Computed values

When a neutral Y-on-Ba antisite defect (YBa) (site 1 of 2) in Ba3YSb2O9 (space group No. 164) (30-atom cell) is calculated with DFT (PBEsol) (remark: doubtful: the cell's symmetry or starting geometry may have kept it from a lower structure), the DOS near EF (about ±0.4 eV) is 0.074 states/eV per atom.

When a neutral N-on-B antisite in Ga3BN2As2 (space group Cm) (32-atom cell) is calculated with HSE06 hybrid DFT, the DOS near EF (about ±0.4 eV) is 0.054 states/eV per atom.

We ran r²SCAN50 on S substituting for O (site 2 of 2) in KH4MnO2Cl3 (space group P-1) (1 in 8) and found that its calculated largest eigenvalue gap in the neighborhood of the Fermi level is 8.120 eV, its calculated energy gap between occupied and unoccupied states is 8.120 eV, its net spin magnetisation per cell is 20 Bohr magnetons and its largest local magnetic moment (spin contribution) is 4.524 Bohr magnetons.

When Mo substituting for Ge in Zr3GeO8 (space group I-42m) (1 in 4) is calculated with r2SCAN meta-GGA (remark: doubtful: differences from other cells or methods may come from unequal k-meshes, smearings or other settings), the largest local magnetic moment (spin contribution) is 1.156 Bohr magnetons.

We ran HSE06 hybrid DFT on a La6In2Al(10-10) slab (space group No. 189) (7.3 Å film) (remark: doubtful: it includes the strain energy of another functional's geometry) and found that its specific surface energy is 0.87 J m-2.

We ran SOGGA on FeCo2NiPd (space group No. 2) and found that its DOS near EF (about ±0.4 eV) is 1.053 states/eV per atom, its spin polarization ratio near the Fermi energy is -56.69 % and its largest local magnetic moment (spin contribution) is 2.605 Bohr magnetons.

When Re substituting for Si (ReSi) (4-fold site) in Pt2Si3 (space group No. 194) (1 in 18) is calculated with r2SCAN meta-GGA, the ΔE_sub is 2.85 eV.

We ran r2SCAN meta-GGA on Ti3VMo4Pd4 (space group I4mm) and found that its DOS near EF (about ±0.4 eV) is 0.620 states/eV per atom and its ΔH_mix relative to VMoPd (P4/nmm) and TiMoPd (P4/nmm) is -3.083 meV per atom.

We ran HSE06 hybrid DFT on Au5Ag (space group No. 189) and found that its calculated band-gap energy is 0.00 eV.

We ran DFT (PBEsol) on Y4AgIn (space group P4/mmm) and found that its DOS near EF (about ±0.2 eV) is 1.309 states/eV per atom, its modulus of rigidity (Hill average) is 28.19 GPa, its Young's modulus (Voigt–Reuss–Hill average) is 72.38 GPa, its elastic modulus C11 is 80.36 GPa, its elastic modulus C12 is 34.56 GPa and its elastic modulus C13 is 49.04 GPa.

When Fe substituting for Mn in a sheet of MnS2 (25% Fe) is calculated with PBEsol+U, the net spin magnetisation per cell is 13 Bohr magnetons and the largest local magnetic moment (spin contribution) is 3.667 Bohr magnetons.

When Ge substituting for S (GeS) (site 3 of 3) in hafnium trisulphide (space group No. 11) (1 in 24) is calculated with r²SCAN+D3(BJ), the ΔE_sub is 4.69 eV.